First-principles data

| crystal | symmetry | system | theory | remark | me* [m_0] |
|---|---|---|---|---|---|
| Ca5S4Se | C2/m | - | MS1 | doubtful | 0.43 |
| chalcopyrite CdSiSb2 | - | - | GLLB-SC | - | 0.04 |
| Li2PbMnCl6 | R-3 | - | DFT (PBEsol) | - | 1.33 |
| CdGeTeO6 | P312 | - | mBEEF | - | 0.29 |
| WMo3Se4Te4 | Cm, no. 8 | - | rVV10 | doubtful | 0.63 |
| BaSr5ZrO8 | Immm | - | DFT (PBEsol) | - | 0.65 |
| Cs2CaI4 | I4/mmm, no. 139 | - | DFT (PBEsol) | - | 0.57 |
| Cd2TaNbO7 | Cm, no. 8 | - | mTASK | - | 1.54 |
| Cd3HgSeTe3 | Cm | - | r2SCAN+rVV10 | - | 0.05 |
| RbScHgBr6 | P312, no. 149 | - | DFT (PBEsol) | - | 0.63 |
| zirconium diselenide | P6_3mc, no. 186 | two-dimensional structure, 1 layer | TASK | - | 0.43 |
| MnNiV2O7 | C2 | - | r2SCAN+rVV10 | not the ground state | 2.46 |